Computed values

| crystal | space group | case | theory | result |
|---|---|---|---|---|
| tetragonal RuCu | P4/nmm | - | r2SCAN+SOC | density of states within about 0.2 eV of the Fermi level 0.819 states/eV per atom; mean Fermi velocity 4.437 10⁵ m/s |
| tetragonal Ti2Ta2N3 | I4/mmm | - | GGA-PBEsol | density of states within about 0.2 eV of the Fermi level 0.490 states/eV per atom; shear modulus (Hill average) 162.2 GPa; Young's modulus (Hill average) 410.8 GPa; elastic constant C11 563.8 GPa; elastic constant C12 135.2 GPa; elastic constant C13 152.8 GPa |
| tetragonal CaAg5Si | P4/mmm | on the lattice of CaPd5Si | PBEsol+SOC | density of states within about 0.2 eV of the Fermi level 0.365 states/eV per atom |
| hexagonal Hf4GaPC2 | P-6m2 | - | GGA-PBEsol | density of states within about 0.2 eV of the Fermi level 0.376 states/eV per atom; shear modulus (Hill average) 112.5 GPa; Young's modulus (Hill average) 275.0 GPa; elastic constant C11 304.6 GPa; elastic constant C12 84.19 GPa; elastic constant C13 105.3 GPa |